DFT results

Formula	Space group	Case	Theory	Result	measured
tetragonal WO<sub>3</sub>	P4/ncc	-	vdW-DF-C09	calculated smallest direct gap 1.107 eV	WO3 (P21/c): smallest direct gap = 3.5 eV (direct optical gap, photoelectrochemical)
ScAg<sub>2</sub>	I4/mmm	-	DFT-LDA	volume 17.2 Å³ per atom	-
tetragonal ZrOS	P4/nmm	-	GGA-PBE	mean electron mass 0.43 electron masses	-
Cu<sub>2</sub>ClF	P4/mmm	-	AM05	volume 13.6 Å³ per atom	-
LiCaP	P-62m	-	AM05	mean electron mass 0.35 electron masses	-
ZrSeTe	-	sheet, uniaxial strain of -1% in the sheet plane, transverse to the shortest primitive vector	GGA-PBEsol	density of states within about 0.2 eV of the Fermi level 0.288 states/eV per atom; energy relative to the unstrained cell 0.698 meV/atom; uniaxial stress, positive in tension -0.373 N/m	-
Ga10Co2HfSr	Pmmm, No. 47	-	DFT-LDA	density of states within about 0.4 eV of the Fermi level 0.319 states/eV per atom	-
Pb<sub>2</sub>BiNbO<sub>6</sub>	Amm2	-	optB86b-vdW	hole mass (harmonic mean over directions) 0.676 m_e	-